Computed values

Q: What does rev-vdW-DF2 give for a cluster of 5 Zn atoms on a WSe2 monolayer (lowest-energy isomer identified, without surface reaction) (remark: the same calculation in r2SCAN+rVV10 missed its lab check; a larger cell may hold a lower, longer shape)?
A: The Eb = [n E_adatom/slab − E_cluster/slab − (n − 1) E_slab]/n is 0.15 eV, the reaction energy for cluster(N) → cluster(N−1) + isolated adatom, all adsorbed is 0.16 eV, the formation energy per atom with respect to bulk metal is 0.81 eV, the cluster binding energy per atom with respect to atoms in vacuum (> 0 if bound) is 0.30 eV and the energy required to break up into separate 3- and 2-atom clusters on the surface is 0.31 eV.

Q: What does harmonic transition-state theory on optB88-vdW//rev-vdW-DF2 give for the reaction CH2CHC* + O* → CHCHC* + OH* on Ir(111) (remark: the same calculation in rev-vdW-DF2 missed its lab check on barriers)?
A: The log10 of the forward reaction rate per site in s⁻¹ at unit coverages and 200 °C is -1.0, the log10 of the forward reaction rate per site in s⁻¹ at unit coverages and 300 °C is 1.5, the log10 of the forward reaction rate per site in s⁻¹ at unit coverages and 400 °C is 3.2 and the log10 of the site-normalized backward rate constant in s⁻¹ at unit coverages, 300 °C is 4.9.